Crystal & Symmetry & Case & experiment & Method & Result \\
\hline
tetragonal BaSe$_{3}$ & P$\bar{4}$2$_{1}$m & - & - & AFQMC & cohesive energy 3.688 eV atom⁻¹ \\
rhombohedral AuLaO$_{2}$ & R$\bar{3}$m & P = 8 GPa & - & DFT-HSE06 & theoretical smallest direct gap 3.698 eV \\
CdHgZn2Te4 & R3m & - & - & SOGGA & lowest ω$_{opt}$(Γ) (< 0 if imaginary) 21.52 cm^-1 \\
MgGa2Se3Te & P1 & +1.5% uniaxial strain along [010] & - & DFT (LDA) & atomic volume 25.8 Å3/atom \\
rhombohedral AgBaBr$_{6}$ & R$\bar{3}$m & - & - & SOGGA & density of states within about 0.2 eV of the Fermi energy 0.341 states/eV per atom \\
orthorhombic ordered Ge$_{0.2}$Si$_{0.8}$C & Imm2 & - & - & PET-OMAD-S (machine-learned potential) & incompressibility 206 GPa \\
NiAs-type BaO & - & - & BaO (Fm-3m): electronic permittivity = 3.9 (square of refractive index), refractive index = 1.98 (at 589 nm, made by fusion) & DFT-r2SCAN & mean clamped-ion dielectric constant 4.179; directionally averaged long-wavelength refractive index 2.044; birefringence n$_{∥}$ − n$_{⊥}$ relative to the optic axis 0.046 \\
HfZr2Pd & P4/mmm & - & - & DFT-HSE06 & E$_{f}$ -0.38 eV atom⁻¹ \\